Simulation summary

SrMgHf2O6 (I-42m) by PBE (remark: doubtful: it includes the strain energy of another functional's geometry) -> energy of mixing ΔE_mix (reference states: SrHfO3 and MgHfO3, both in space group I4/mcm) -11.43 meV atom⁻¹